DFT results

Q: What does DFT-r2SCAN give for a Ga atom (neighbours O at 1.88, 1.92, 2.00 and 2.14 Å; H at 1.60 Å; nearest metal Ga at 3.06 Å; 1.6 Å from the defect) at interstitial H (charge -1; as H on metal; nearest metals Ga at 1.6 Å, Ga at 2.6 Å, In at 2.7 Å, Zn at 2.9 Å and Ga at 3.0 Å) in amorphous InGaZnO4 (remark: not checked against measurements; a learned potential made the glass; usually not the lowest form at this charge; without the cell's charged background, about 0.2 eV higher per unit of positive charge; with the core hole its sign may differ)?
A: The initial-state Ga 1s core-level binding energy shift relative to the Ga average in the defect-free film is -0.32 eV and the Ga 1s BE shift (initial state only, same atom, defective minus pristine) is -0.42 eV.